K3H2Cl in P-3m1
functional: r²SCAN+rVV10
nearest-neighbour bond length d(K–H): 2.86 Å
nearest-neighbour bond length d(K–Cl): 3.07 Å

Mg11Cu4In9 intermetallic in Cmmm
functional: r²SCAN
nearest-neighbour bond length d(Mg–Cu): 2.70 Å
nearest-neighbour bond length d(Cu–In): 2.80 Å
nearest-neighbour bond length d(Mg–In): 2.96 Å

Rb6AgF12 in R-3
functional: r²SCAN
4p-projected electron count per Rb site in the occupied bands: 6.0
VBM-referenced center of mass of the occupied Rb 4p partial DOS: -8.25 eV
4d-projected electron count per Ag site in the occupied bands: 8.9
VBM-referenced center of mass of the occupied Ag 4d partial DOS: -3.34 eV
2p-projected electron count per F site in the occupied bands: 5.6
VBM-referenced center of mass of the occupied F 2p partial DOS: -2.35 eV

La2Pd17 intermetallic in R-3m
functional: r²SCAN
real part of the dielectric function at 633 nm: -5.6
imaginary dielectric function ε2(633 nm): 20

Ca3Ag intermetallic in Pnma
functional: r²SCAN
average Bader volume of Ca: 23.7 Å3
average Bader volume of Ag: 66.5 Å3

Li3RhH4 in Cmcm
functional: r²SCAN
average Bader volume of Li: 3.5 Å3
average Bader volume of Rh: 24.9 Å3
average Bader volume of H: 9.5 Å3

Sr2PtGa7 intermetallic in P-4m2
functional: r²SCAN
maximum ρλ over the transport axes: 33.6 ×10⁻¹⁶ Ω m²

La11Pt4In9 in Cmmm
functional: r²SCAN
average Bader volume of La: 24.4 Å3
average Bader volume of Pt: 28.4 Å3
average Bader volume of In: 32.8 Å3

Sr2Au3Sn6 intermetallic in P-62m
functional: r²SCAN
volume per atom: 27.1 Å³/atom

Rb2Sc2HfS6 in C2/m
functional: r²SCAN+rVV10 shifted to the HSE06 gap
long-wavelength refractive index: 2.29
high-frequency relative permittivity: 5.24
589 nm refractive index: 2.44
optical anisotropy Δn in the long-wavelength limit: 0.185
birefringence value (Δn) at λ = 589 nm: 0.257
Vd: 10

titanium bismuth sulfide (Ti2BiS) in R3m
functional: r²SCAN
interband ε2 averaged over 800–2500 nm: 34

Ba4PSe2Cl in P2/m
functional: r²SCAN+rVV10
5p-projected electron count per Ba site in the occupied bands: 6.0
VBM-referenced center of mass of the occupied Ba 5p partial DOS: -13.24 eV
3p-projected electron count per P site in the occupied bands: 5.0
VBM-referenced center of mass of the occupied P 3p partial DOS: -0.53 eV
4p-projected electron count per Se site in the occupied bands: 5.5
VBM-referenced center of mass of the occupied Se 4p partial DOS: -2.29 eV

Y3Rh2In intermetallic in P4/mmm
functional: r²SCAN
compression modulus: 88 GPa

Cs3CuCl5 in I422
functional: r²SCAN+U+rVV10
average Bader volume of Cs: 37.7 Å3
average Bader volume of Cu: 13.1 Å3
average Bader volume of Cl: 34.7 Å3

LaRh4Zn8 in I4/mmm
functional: r²SCAN
electric field gradient Vzz at La: 7.54 ×10²¹ V/m²
electric field gradient asymmetry η at the lanthanum nucleus: 0.00
La quadrupolar coupling constant CQ (absolute value): 37.5 MHz
highest zero-field quadrupole resonance frequency of the La nuclei: 8.05 MHz
electric field gradient Vzz at Rh: -11.2 ×10²¹ V/m²
electric field gradient asymmetry η at the rhodium nucleus: 0.46

potassium lithium chromium oxide (KLiCrO4) in Pna21
functional: r²SCAN shifted to the HSE06 gap
threshold energy for direct absorption of 1 per micrometer: 4.34 eV
calculated absorption edge offset above Eg: 0.05 eV
threshold energy for direct absorption of 10 per micrometer: 4.54 eV
absorption coefficient at 589 nm from direct transitions: 0.00 per μm
ideal solar conversion efficiency of a 0.5 micron thick PV cell without phonon-assisted absorption: 0.0 %